DFT results

r2SCAN predicts that a Na dopant on a Li site (Na(Li)) in Li2Sn2Se3 in P-1, No. 2 (1-in-10 replacement) (remark: doubtful: the cells may differ in a second way, such as a distortion that only some of them made, so their differences needn't come from the stated change) has a substitutional energy of 0.4 eV.